DFT results

When tetragonal CPO₂NF₂ (I-4) is calculated with r²SCAN+rVV10 shifted to the HSE06 gap, the refractive index at long wavelengths is 1.53, the electronic permittivity is 2.33, the refractive index at 589 nm is 1.54, the birefringence at long wavelengths is 0.183, the birefringence at 589 nm is 0.193 and the Abbe number is 60.
We ran r²SCAN+rVV10 on monoclinic ScTl₄Cl₇ (C2/m) and found that its electron density of states mass is 7.2 m_e, its effective density of conduction states at 300 K is 4.9e+20 per cm³, its distance to the next conduction band is 0.01 eV, its hole mass is 1.7 m_e, its hole density of states mass is 3.1 m_e and its effective density of valence states at 300 K is 1.4e+20 per cm³.